{"formula": "HfTiCN", "sg": "P4/mmm", "xc": "DFT (PBEsol)", "density of states N(E) averaged over approximately E_F ± 0.2 eV [states/eV per atom]": 0.283, "average Fermi velocity [10⁵ m/s]": 6.898, "polycrystalline shear modulus in the Voigt-Reuss-Hill approximation [GPa]": 202.5, "E_VRH [GPa]": 488.3, "C11 [GPa]": 558.8, "C12 [GPa]": 188.4}
{"formula": "AuSi", "sg": "P6_3/mmc", "xc": "WC+SOC", "density of states N(E) averaged over approximately E_F ± 0.2 eV [states/eV per atom]": 0.396, "average Fermi velocity [10⁵ m/s]": 8.294}
{"formula": "CaIrIn2", "sg": "Cmcm", "xc": "r2SCAN meta-GGA", "density of states N(E) averaged over approximately E_F ± 0.2 eV [states/eV per atom]": 0.451}
{"formula": "RuCa2LiO6", "sg": "I4/m", "case": "uniaxial [110] strain of +1.6%, laterally clamped", "xc": "DFT (PBEsol)", "density of states N(E) averaged over approximately E_F ± 0.2 eV [states/eV per atom]": 0.453, "spin polarisation in the vicinity of the Fermi level [%]": 43.24, "maximum atom-resolved spin moment [μB]": 0.391, "energy difference ΔE with respect to the unstrained lattice [meV/atom]": 1.371, "uniaxial stress (tension positive) [GPa]": 2.450}
{"formula": "MoZr4HfSi4", "sg": "P4/m", "case": "with the lattice vectors of HfTi4MoSi4", "xc": "BEEF-vdW", "density of states N(E) averaged over approximately E_F ± 0.2 eV [states/eV per atom]": 0.360}
{"formula": "Pt5Y2Si2", "sg": "P4/mmm", "xc": "rev-vdW-DF2", "remark": "doubtful", "density of states N(E) averaged over approximately E_F ± 0.2 eV [states/eV per atom]": 0.375}
{"formula": "cerium monosilicide", "sg": "Pnma", "xc": "PBEsol+SOC", "density of states N(E) averaged over approximately E_F ± 0.2 eV [states/eV per atom]": 3.399, "maximum atom-resolved spin moment [μB]": 0.381, "largest orbital moment magnitude on any atom [μB]": 0.304}
{"formula": "Mg6Pd2AlGa", "sg": "Pmm2", "case": "+1% uniaxial strain along [010], other dimensions held", "xc": "LAK", "density of states N(E) averaged over approximately E_F ± 0.2 eV [states/eV per atom]": 0.335}
{"formula": "Pd5Ag2Te", "sg": "I4mm", "case": "+2.4% uniaxial strain along [001], other dimensions held", "xc": "HISS", "density of states N(E) averaged over approximately E_F ± 0.2 eV [states/eV per atom]": 0.227, "energy difference ΔE with respect to the unstrained lattice [meV/atom]": 4.949, "uniaxial stress (tension positive) [GPa]": 3.673}
{"formula": "NiCoP", "sg": "P4/nmm", "xc": "HSEsol", "density of states N(E) averaged over approximately E_F ± 0.2 eV [states/eV per atom]": 0.073}
{"formula": "AuPd2Pt", "sg": "P4/mmm", "xc": "HSE06 hybrid DFT", "density of states N(E) averaged over approximately E_F ± 0.2 eV [states/eV per atom]": 0.967, "average Fermi velocity [10⁵ m/s]": 3.792, "C11 [GPa]": 261.4, "C12 [GPa]": 129.9, "C13 [GPa]": 173.2, "C33 [GPa]": 226.6}
{"formula": "hexagonal tantalum diboride", "case": "[11-20] axis strained uniaxially by +1.2%", "xc": "DFT (PBEsol)", "density of states N(E) averaged over approximately E_F ± 0.2 eV [states/eV per atom]": 0.327, "average Fermi velocity [10⁵ m/s]": 8.773, "energy difference ΔE with respect to the unstrained lattice [meV/atom]": 2.064, "uniaxial stress (tension positive) [GPa]": 5.959}